{"compound": "RuCoSi2", "space_group": "P21", "system": "neutral vacant Co site, 32 atoms/cell", "method": "DFT-PBEsol", "density of states within about 0.4 eV of the Fermi energy [states/eV per atom]": 0.531, "spin polarization around the Fermi energy [%]": -7.79, "largest atomic spin magnetic moment [μB]": 0.587}
{"compound": "(11-20) MgCdTe2 surface", "space_group": "R3m", "system": "11.4 Å slab", "method": "HSE06@PBE", "computed band gap [eV]": 2.5}